Q: What does r²SCAN give for CaNi4P2 (P4_2/mnm, no. 136)?
A: The mean atomic volume is 13 A^3/atom.